{"compound": "TlK2RbCl4", "space_group": "P2/m, monoclinic", "system": "substitutional S impurity at the Cl site (next to 3 K, 1 Rb and 2 Tl), substituted fraction x = 1/16", "method": "r²SCAN", "net spin moment of the cell [μB]": 1, "largest spin moment on one atom [μB]": 0.535}